DFT results

At the GW (G0W0 from PBE) level, HBr (hydrogen bromide) (No. 107) shows a calculated VBM–CBM gap of 7.07 eV.